Simulation summary

r2SCAN+rVV10 predicts that rhombohedral ScZrN2 [R-3m, No. 166] has a surface energy weighted by Wulff facet area fractions of 1.738 J m⁻², an area fraction of the dominant facet family in the Wulff shape of 100 %, an equilibrium crystal shape (ECS) flatness of 1, an elongation of the Wulff shape of 1, a degree of sphericity of the equilibrium crystal habit of 0.81 and a formation energy ΔEf for a 5 nm crystallite of -1.986 eV per atom.